## fluorinated monoclinic HfO2(-111), with 18.3 F per nm², one impact of a neutral 25 eV Ar atom, incident along the normal, aimed at a point 0.1 Å from the highest atom, which is F, on a line that passes 0.08 Å from F 1.8 Å above the top and 0.69 Å from Hf at the top, slab at 0 K, at the moment of the greatest force on the projectile
RPBE on r2SCAN geometries results
remark: not checked against measurements; one trajectory, not a mean
potential energy U, with U = 0 for the slab at rest and the projectile infinitely far away: 12.51 eV